{"compound": "Al23.6B21.8O27.9N26.8 glass", "method": "r2SCAN with HSE06's shift", "remark": "a learned potential made the glass", "computed optical gap E_opt from Tauc extrapolation [eV]": 4.641, "n(633 nm)": 1.810}
{"compound": "Al2HfO5 glass", "system": "substitutional P impurity at the Al site, average over sites", "method": "HSE06 hybrid DFT", "remark": "this method failed its lab check; a learned potential made the glass", "(+2/0) level relative to the valence band maximum [eV]": 3.55, "(+2/0) level's depth below the conduction band minimum [eV]": 2.18}